First-principles data

tetragonal TiGa2Ge (space group I4/mmm)
functional: DFT (r2SCAN)
volume: 15.6 Å³ per atom

tetragonal CdS (space group P4_2/mnm)
functional: r2SCAN+rVV10
net moment: 0.00 μB per atom